crystal  symmetry  functional  E_f [eV/atom]
monoclinic Rb₂Ti₂O₅  No. 12  DFT-r2SCAN  -2.9